Computed values

Ba3MgO [Pm-3m], +1% biaxial strain in the (001) plane by optB88-vdW -> cell volume per atom 34.5 Å3/atom
ZnO [I4cm], -1.5% biaxial strain in the (110) plane by HSE06 -> theoretical band gap E_g 2.68 eV [measured: unstrained ZnO (hexagonal): band gap = 3.2 eV (300 K, direct)]
LaGaZn [C2/m] by PBEsol -> ΔH_f -0.55 eV per atom
CN2Zn [#166] by PET-OMat-S (machine-learned potential) -> bulk modulus B 100 GPa
F3KLi2 [#71], +0.8% biaxial strain parallel to (010) by HSE06 -> theoretical lowest direct band-gap energy E_dir 9.312 eV, elastic strain energy 0.348 meV/atom, ⟨σ_∥⟩ (tension positive) 0.589 GPa
AuZn5 [#189], pressurized to 10 GPa by TM (remark: doubtful: the cell isn't fully relaxed) -> mean density of states in a window of roughly ±0.2 eV centred on E_F 0.149 states/eV per atom
Ge2IrLaMg [#119] by r2SCAN -> ρ × λ parallel to the c axis 21.22 10⁻¹⁶ Ω m²
TmLa2O4I [P4/mmm] by HSEsol -> cell volume per atom 19.0 Å3/atom
Be2CuScTe4 [#121] by PBEsol -> Θ_D (elastic) 202.3 K
CuZnAlSe3 [Cm] by PET-OMat-S+D3(BJ) (machine-learned potential) (remark: without LO-TO splitting) -> highest phonon wavenumber at q = 0 (without LO–TO splitting) 384 cm^-1
S2Zr [#166] by HSE06 -> theoretical band gap E_g 1.58 eV [measured: S2Zr (phase not stated): band gap = 1.68 eV (indirect)]
ordered In2.5Ga0.5S4 [#82], pressurized to 2 GPa by r2SCAN -> volumetric strain -4.334 %
Li2CuRh3S6 [R-3] by PET-OMat-S (machine-learned potential) -> cell volume per atom 15.6 Å3/atom
ordered K0.5Na0.5CaBr3 [#146] by PBEsol -> cell volume per atom 32.4 Å3/atom
PdV8 [#139] by LDA -> mean density of states in a window of roughly ±0.2 eV centred on E_F 0.994 states/eV per atom
GeO6SiSn [#149], -1.5% biaxial strain parallel to (0001) by SevenNet-l3i5 (machine-learned potential) -> elastic strain energy 6.109 meV/atom, ⟨σ_∥⟩ (tension positive) -6.689 GPa